formula, space group, case, method, result, observed
TeSe3O8, "Pm, No. 6", -, DD-r2SCANH, calculated energy gap 5.62 eV, -
CuAlS2, R-3m, -, WC, average electron effective mass 0.38 m0, "CuAlS2 (I-42d): electron mass = 0.12 m_e (single crystal, exciton reflectivity analysis)"
Al5NAs2Bi2, "R3m, No. 160", in the unit cell of Al5NAs2Sb2, r2SCAN+D4, average DOS within approximately ±0.2 eV of the Fermi level 0.169 states/eV per atom, -
PbGeAs2, "P-4m2, No. 115", -, DFT (PBEsol), average DOS within approximately ±0.2 eV of the Fermi level 0.496 states/eV per atom; Fermi velocity averaged over the Fermi surface 5.258 10⁵ m/s, -